First-principles data

HSE06 run on Mo2Ge (P-31m) (remark: doubtful: it relaxed to a cell whose proportions differ from the given one's by over 8%; without LO-TO splitting) finished: top optical phonon = 312 cm-1
PBEsol run on IrSnTa (F-43m) (remark: without LO-TO splitting) finished: top optical phonon = 198 cm-1